Simulation summary

With r²SCAN, we obtain for HeTi6Si12 (C222) (non-spin-polarized) a density of 3.97 g/cm³, a cohesive energy of 4.66 eV/atom and a states at Fermi level of 0.477 per eV per atom.
Calculations on V4Al5 intermetallic (C2/m) with r²SCAN yield a formation energy of -0.28 eV per atom.